{"formula": "(101) surface of α-cristobalite SiO₂ with 4.9 Q³ silanols/nm²", "case": "band of the C-C stretch of CH3 bonded to C (mixed with the rock of CH3 bonded to C; the higher in wavenumber of 2 such; 2 modes per cell) at the reacting site after the step O-SiMe3* + [AlMe2(OiPr)]2 → O-Al2Me3(OiPr)2* + SiMe4 (earlier: SiMe3(NMe2) binds at O-H and loses NMe2 as HNMe2), lateral cell size 1.6 nm²", "xc": "PBEsol", "remark": "such values missed their lab check in r2SCAN+rVV10; the product may have lower forms", "intensity-weighted harmonic frequency ΣI_iω_i/ΣI_i [cm-1]": 1136}
{"formula": "(2×1)-reconstructed Si(100) surface with each dimer atom capped by a single H", "case": "band of the symmetric stretch of H bonded to Ru and Si (mixed with the antisymmetric stretch of H bonded to Ru and Si; one mode per cell) at the reacting site after the step Si-H* + Ru(EtCp)(dmpd) → Si-Ru(EtCp)* + Hdmpd (dmpd = 2,4-dimethylpentadienyl), lateral cell size 1.2 nm²", "xc": "PBEsol", "remark": "the product may have lower forms", "harmonic normal-mode frequency [cm-1]": 1657}
{"formula": "β-Si3N4(0001) with 6.0 NH2 and 6.0 NH per nm²", "case": "band of the symmetric N-H stretch of weakly hydrogen-bonded NH2 bonded to Si (one mode per cell) at the reacting site before the step N-H* + SiCl4 → N-SiCl3* + HCl, 1.5 nm² cell", "xc": "r2SCAN+rVV10", "remark": "such values missed their lab check in r2SCAN+rVV10", "harmonic normal-mode frequency [cm-1]": 3499, "harmonic frequency with H replaced by D [cm-1]": 2529}
{"formula": "aminated m-HfO₂(001) carrying 3.8 μ2-NH₂ and 3.8 μ2-OH per nm²", "case": "loss peak (mostly the symmetric N-H stretch of NH2 bonded to two Hf) in the infrared difference spectrum (after less before, reacting groups only, field normal to the surface, 20 cm-1 line width) of the step N-H* + HfCl4 → N-HfCl3* + HCl, lateral cell size 1.1 nm²", "xc": "r2SCAN+rVV10", "remark": "such values missed their lab check in r2SCAN+rVV10; the product may have lower forms", "harmonic normal-mode frequency [cm-1]": 3474}
{"formula": "amorphous InGaZnO4 with 6.9 OH per nm²", "case": "band of the symmetric Mo-O stretch of O bonded to Mo (one mode per cell) at the reacting site before the step O-MoO2Cl* + H2O → O-MoO2(OH)* + HCl (earlier: MoO2Cl2 binds at O-H and loses Cl as HCl), 1.2 nm² cell", "xc": "r2SCAN+rVV10", "remark": "such values missed their lab check in r2SCAN+rVV10; one small patch, and a learned potential made the glass", "harmonic normal-mode frequency [cm-1]": 986, "harmonic frequency with H replaced by D [cm-1]": 986}